Simulation summary

r2SCAN gives AuCo4Se8 in F-43m a density of states at the Fermi level with spin-orbit coupling of 0.57 per eV per atom. r2SCAN gives Co4LaP12 in Im-3 an incompressibility of 153 GPa. r2SCAN+rVV10 shifted to the HSE06 gap gives C16H12CdN6O4 in C2/c a direct optical absorption onset E_onset at 1 μm⁻¹ of 3.15 eV, a theoretical offset of the absorption onset above the band gap of 0.00 eV, a direct optical absorption onset E_onset at 10 μm⁻¹ of 3.18 eV, a direct optical absorption coefficient α at λ = 589 nm of 0.00 per μm and a photovoltaic efficiency limit of a 0.5 μm film from direct optical transitions of 3.1 %. r2SCAN gives GaIrRh2Y4 in P4/mmm an incompressibility of 107 GPa. r2SCAN + spin-orbit coupling gives Al2As2Sr in P2/m a spin splitting of the valence band of 0.00 meV, a valence-band spin-splitting strength α_v of 0.00 eV Å, a spin splitting Δ_CB of 0.00 meV and a spin-splitting strength α in the conduction band of 0.00 eV Å. r2SCAN+rVV10 gives BaCrKS4 in P21/m a net spin moment of 0.1 μB per atom. r2SCAN+U+rVV10 gives C12H16I3KMnO15 in P1 a net spin moment of 0.1 μB per atom. HSE06 predicts that CrI6NaRb2 in C2/m has a theoretical bandgap energy of 2.1 eV. r2SCAN+rVV10 gives AlBaLaS4 in P21/m (remark: elastically unstable) an elastic stiffness constant C11 of 85.7 GPa, an elastic stiffness constant C12 of 22.3 GPa, an elastic stiffness constant C13 of 33.4 GPa, an elastic stiffness constant C22 of 77.7 GPa, an elastic stiffness constant C23 of 19.2 GPa and an elastic stiffness constant C33 of 99.9 GPa. r2SCAN+rVV10 gives C12H22N2O2S2 in P-1 a C 2p PDOS per atom integrated over occupied states of 2.8, a VBM-referenced center of mass of the occupied C 2p partial DOS of -5.55 eV, a H 1s PDOS per atom integrated over occupied states of 0.7, a VBM-referenced center of mass of the occupied H 1s partial DOS of -5.61 eV, an O 2p PDOS per atom integrated over occupied states of 4.7 and a VBM-referenced center of mass of the occupied O 2p partial DOS of -3.30 eV. r2SCAN gives GaHf4InP2 in P-6m2 an interband contribution to ε_2 at 0.5 eV of 51, an interband contribution to ε_2 at 0.75 eV of 39, an interband contribution to ε_2 at 1 eV of 33, an interband contribution to ε_2 at 1.25 eV of 27, an interband contribution to ε_2 at 1.5 eV of 23 and an interband contribution to ε_2 at 2 eV of 19. r2SCAN predicts that Mg2In6Sn in C2/m has a Mg-site V_zz of 0.46 ×10²¹ V/m², an asymmetry parameter η of the Mg EFG tensor of 0.76, a Mg quadrupolar coupling constant C_Q (absolute value) of 2.21 MHz, a highest pure quadrupole resonance frequency of magnesium of 0.607 MHz, a Sn-site V_zz of -9.50 ×10²¹ V/m² and an asymmetry parameter η of the Sn EFG tensor of 0.22.